First-principles data

Task: estimate the PET-MAD-S 1.6+D3(BJ) (machine-learned potential) result for a 2D sheet of SSeSn (biaxial strain ε∥ = +2.4%).
Answer: minimum optical phonon frequency ω_min at the Γ point (imaginary modes negative) 130.8 cm⁻¹

Q: What does PET-MAD-S 1.6 (machine-learned potential) give for IrV3 in #223 (cell parameters taken from Ti3Ir)?
A: The minimum optical phonon frequency ω_min at the Γ point (imaginary modes negative) is 97.50 cm⁻¹.

Task: estimate the DFT (PBE) result for O4SiTi in #3.
Answer: minimum optical phonon frequency ω_min at the Γ point (imaginary modes negative) 29.68 cm⁻¹

Task: estimate the vdW-DF2 result for 3R-MoSSe in R3m (+3% uniaxial strain along [11-20], other dimensions held).
Answer: minimum optical phonon frequency ω_min at the Γ point (imaginary modes negative) 170.2 cm⁻¹